Calculated properties

Crystal	Case	Theory	Remark	Result
gallium-doped cubic ZnS (space group F-43m), 3.12% Zn-site substitution, 8.0×10²⁰ cm⁻³	periodically doped with neutral impurities, r2SCAN cell parameters from before doping, excluding SOC	TASK on r2SCAN geometries	not checked against measurements; the conduction band edge is ill-defined	ΔE on doping of the lowest split CBM level (minority spin) -0.321 eV; minority-spin spectral weight of the lowest CBM sublevel 53 %; minority-spin CB edge shift (doped − undoped), second-lowest split level 0.227 eV; 2nd-lowest E_c sublevel spectral weight (minority spin) 45 %
Al(CH3)2Cl* → Al(CH3)2* + Cl* on Al/Ir-terminated IrAl(110) with 7.8 preadsorbed CH3 per nm²	cell cross-section 1.02 nm^2	harmonic transition-state theory on r2SCAN+rVV10//rev-vdW-DF2	the same calculation in rev-vdW-DF2 missed its lab check on clean surfaces' barriers; the surface itself rearranges; the layer rearranges into a higher form than its reference, and a lower one may exist; may be too fast, as any rise to the separated fragments isn't counted	lg(k_fwd/s⁻¹) at 200 °C -15.5; lg(k_fwd/s⁻¹) at 300 °C -11.0; lg(k_fwd/s⁻¹) at 400 °C -7.8; log10 of the reactive sticking coefficient at 300 °C, neglecting site blocking by the layer -22.1
O_i near the Al2O3/GaN(0001) interface	0.0 Å into the GaN from interface 2, the N face, (000-1), of GaN against Al2O3, bonded to 3 Ga at charge +2, bonded to 3 Al at charge -2, Fermi level at the VBM of GaN, against O2 molecules	hybrid DFT (HSE06)	one site in one model; not checked against measurements	E^f (q = 0) 0.75 eV
a-Al2O3/a-In3GaZn2O8 stack	Zn atom (bonded to 4 O at 1.91 to 2.00 Å; 2.4 Å from the defect's centre; 6.6 Å into the amorphous In3GaZn2O8 from the interface) at interstitial H (charge +1; 6.8 Å into the amorphous In3GaZn2O8 from the interface) in a stack	HSE06 ΔSCF	atoms' shifts narrowly missed their lab check; one small model of the interface	ΔBE(Zn 2p) vs. the interior mean of defect-free amorphous In3GaZn2O8 0.55 eV